Computed values

OII-hafnia, +1.2% (001) biaxial strain / DFT (PBEsol) / lowest optical-branch frequency at the BZ center (negative for an imaginary mode) 82.22 cm⁻¹ / average high-frequency dielectric constant 5.795 / n_avg (long-wavelength limit, mean over directions) 2.407; vs experiment: unstrained HfO2 (phase not stated): electronic permittivity = 4 (from refractive index squared), refractive index = 2.08 (at 600 nm, 298 K)
Zn₃MgS₃Se (Amm2, no. 38), -2% (001) biaxial strain / DFT (LDA) / volume per atom 20 Å³ per atom
MoHf₃C₄ (Pmmm, no. 47) / PET-OMat-S (machine-learned potential) / lowest optical-branch frequency at the BZ center (negative for an imaginary mode) 97.63 cm⁻¹
TiHfMg₂O₆ (R3, no. 146), -0.75% uniaxial deformation along [0001] / hybrid DFT (HSE06) / calculated band gap 5.4 eV